cubic SrTl (111) on top of rhombohedral Zr3O (0001) was studied in r2SCAN+rVV10, where its ideal work of separation equals 2.30 J/m^2, its shortest interfacial contact distance equals 3.11 Å and its contact potential difference Φ(SrTl) − Φ(Zr3O) equals -0.803 eV.

Within r2SCAN+rVV10, monoclinic NbTe2 (20-1) on top of cubic ZnS (100) (remark: this method failed a lab check: work of separation) is found to have an ideal work of separation of 0.326 J/m^2.